[r²SCAN molecular dynamics] GaP (F-43m), recoiling Ga atom, bonded to 4 P, 144-atom cell at 0 K, kicked along [1 1 0.17], 28° from pointing at a bonded neighbour, on a line that passes 0.5 Å from the Ga atom 3.8 Å ahead, one trajectory after a recoil of 35.7 eV: recoil atom kinetic energy after 57.6 fs = 3.07 eV, recoil atom kinetic energy after 86.4 fs = 1.93 eV, recoil atom kinetic energy after 130.55 fs = 0.62 eV, recoil atom kinetic energy after 194.48 fs = 0.26 eV, recoil atom kinetic energy after 291.74 fs = 0.46 eV, recoil atom kinetic energy after 434.2 fs = 1.15 eV
[optB88-vdW//rev-vdW-DF2] CH3OH* → CH2OH* + H* on Ir(211) precovered with 12.8 F/nm², supercell area of 1.09 nm² (remark: the same calculation in rev-vdW-DF2 missed its lab check on clean surfaces' barriers; any barrier to entering the layer is left out): E_TS − E(gas-phase reactant) = -0.93 eV
[HSE06 on r²SCAN geometries] amorphous InGaO_x (In/Ga = 2/1), O atom (bonded to 1 In and 2 Ga; to 3 In and 1 Ga without the defect; 2.45 Å from the defect) at an O vacancy with one H 2.6 Å away (charge -1; as H on metal; the missing O was bonded to 3 In and 1 Ga; the metals nearest to the vacant site are In at 1.7 Å, Ga at 2.2 Å, In at 2.2 Å, Ga at 2.5 Å and Ga at 3.5 Å) (remark: such values missed their lab check; a learned potential made the glass; metals trap two of the electrons, and in HSE06 such forms are almost never as stable as charge +1): electric quadrupole coupling constant C_Q of the O-17 nucleus = -5.96 MHz
[ωB97M-V//r²SCAN+rVV10] β-PbF2(111), reaction Pb(TMEDA)* + 2 F* → Pb vacancy + PbF2(TMEDA)(g) (TMEDA = tetramethylethylenediamine) at a top Pb atom (originally bonded to 7 F), 1.35 nm² cell (remark: not checked against measurements; the vacancy's form may be peculiar to r2SCAN+rVV10): energy change on desorption of the etch product = 2.58 eV